Calculated properties

At the PET-OMat-S (machine-learned potential) level, SrNi2Zn3 [P6/mmm] shows a bulk modulus of 78 GPa.

According to BEEF-vdW, Hf substituting for Sc (site 2 of 2) in MgSc4Ag5 [P4/mmm] (1 in 16) has a density of states within about 0.4 eV of the Fermi energy of 0.950 states/eV per atom.

According to SG4, I substituting for Te in AuSbTe2 [Cmmm] (1 in 16) (remark: doubtful: it includes the strain energy of another functional's geometry) has an energy of substitution of 0.4 eV.

At the PET-OMat-S (machine-learned potential) level, monoclinic InGa4P2N2Sb [Cm] shows an arithmetic mean of the Voigt and Reuss shear moduli of 46.39 GPa, a VRH Young's modulus of 116.7 GPa, a max. Γ phonon freq. (computed cell) of 541.2 cm-1, an enthalpy of mixing ΔH_mix from the Cm end members InGa4P4Sb and InGa4N4Sb of 41.40 meV atom⁻¹, a Poisson's ratio (Voigt–Reuss–Hill average) of 0.258 and a Vickers hardness predicted by an empirical model of 7.005 GPa.

At the vdW-DF2 level, a neutral vanadium monovacancy (v_V) (site 3 of 4) in cubic V15Ru [Pm-3m] (32-atom cell) shows a density of states within about 0.4 eV of the Fermi energy of 1.403 states/eV per atom.

At the GGA-PBEsol level, monoclinic ordered Ta0.5Nb0.5P [Pc] shows a bulk modulus of 211 GPa.

According to AM05, the (110) surface of Pd5AgZn4 [P4/mmm] (8.2 Å film) (remark: doubtful: it includes the strain energy of another functional's geometry) has a surface energy γ of 1.7 J/m^2.

At the GGA-PBEsol level, the (0 0 1) surface of orthorhombic VCoAs [Pnma] (10.3 Å film) shows a workfunction of 4.3 eV.

According to MACE-MPA-0 (machine-learned potential), a phosphorus dopant on a sulfur site (P_S) (site 2 of 2) in monoclinic Ge3S2Se [P21/m] (1 in 8) (remark: doubtful: it includes the strain energy of another functional's geometry) has an energy of substitution of 1.0 eV.

At the GGA-PBEsol level, Pb substituting for Sc (site 1 of 3) in ScInN2 [P3m1] (1 in 9) (remark: doubtful: the moment doesn't fit the electron count, so bands are partly filled on this k-mesh) shows a calculated largest energy gap near the Fermi level of 0.559 eV and a calculated HOMO-LUMO gap of 0.000 eV.

At the HSE06 hybrid DFT level, a zinc dopant on an aluminum site (Zn_Al) in tetragonal W2MoAl [P42/mmc] (1 in 8) shows a density of states within about 0.4 eV of the Fermi energy of 0.312 states/eV per atom.

According to HSE06 hybrid DFT, neutral antisite rhodium on the iridium sublattice (Rh_Ir) in hexagonal Mg4IrRhSn2 [P-6m2] (32-atom cell, from the pure elements) (remark: doubtful: it includes the strain energy of another functional's geometry) has a defect formation enthalpy ΔH_f of -0.3 eV.

At the HSE06 hybrid DFT level, the (001) surface of Ca2WO5 [C2] (16.1 Å film) shows a calculated minimum direct band gap of 5.229 eV.

According to r2SCAN meta-GGA, the (1 0 0) surface of monoclinic Co3Ag2Al [C2/m] (8.1 Å film) has a density of states within about 0.2 eV of the Fermi energy of 0.642 states/eV per atom, a spin polarization P close to the Fermi level of -44.94 % and a maximum site-projected spin moment of 1.940 Bohr magnetons.

At the r2SCAN meta-GGA level, Pd substituting for Sn in A15 Nb3Sn [Pm-3n] (1 in 8) shows a density of states within about 0.4 eV of the Fermi energy of 1.058 states/eV per atom.

According to HSE06 hybrid DFT, the (1 0 0) surface of tetragonal NiZrGeAs [P4/nmm] (7.4 Å film) has a workfunction of 4.5 eV.